Computed values

[B3LYP] monoclinic CaMg₇Hg₈O₁₆ (space group No. 12): theoretical band gap including spin-orbit coupling = 3.69 eV, mass density = 7.50 g cm⁻³, energy relative to competing phases = 22 meV per atom
[HSE06] orthorhombic Ag₃CuTa₁₂O₃₂ (space group No. 16): theoretical band gap including spin-orbit coupling = 2.78 eV, mass density = 9.63 g cm⁻³, energy relative to competing phases = 46 meV per atom
[r2SCAN+U+rVV10] monoclinic CaMn₅I₁₂ (space group No. 12): theoretical band gap including spin-orbit coupling = 2.63 eV
[r2SCANh] Ba8Pt8WTe7O48 (space group P312): theoretical band gap including spin-orbit coupling = 3.11 eV, mass density = 6.77 g cm⁻³, energy relative to competing phases = 14 meV per atom
[r2SCANh] orthorhombic Sn₁₆O₃₁S (space group No. 42): theoretical band gap including spin-orbit coupling = 1.96 eV, mass density = 6.86 g cm⁻³, energy relative to competing phases = 47 meV per atom
[HSEsol] Mg8Cd15BeSe16S8 (space group P1): theoretical band gap including spin-orbit coupling = 2.35 eV, mass density = 4.64 g cm⁻³, energy relative to competing phases = 53 meV per atom
[r2SCANh] tetragonal Cu₁₆AsP₁₅N₃₂ (space group No. 82): theoretical band gap including spin-orbit coupling = 2.99 eV, mass density = 5.41 g cm⁻³, energy relative to competing phases = 27 meV per atom
[HSEsol] triclinic Sr₈Hg₈OS₁₅ (space group No. 1): theoretical band gap including spin-orbit coupling = 3.15 eV, mass density = 5.05 g cm⁻³, energy relative to competing phases = 96 meV per atom
[HSEsol] Cs10AsNS8Cl4 (space group Imm2): theoretical band gap including spin-orbit coupling = 2.49 eV, mass density = 3.32 g cm⁻³, energy relative to competing phases = 192 meV per atom
[HSEsol] SrMg8Hg3Se12 (space group P1): theoretical band gap including spin-orbit coupling = 2.21 eV, mass density = 4.62 g cm⁻³, energy relative to competing phases = 66 meV per atom
[HSE06] Al48SnGe11O96 (space group C2/m): theoretical band gap including spin-orbit coupling = 5.90 eV
[HSE06+D3] triclinic CaPd₇Se₁₆O₄₀ (space group No. 2): theoretical band gap including spin-orbit coupling = 3.03 eV, mass density = 4.81 g cm⁻³, energy relative to competing phases = 14 meV per atom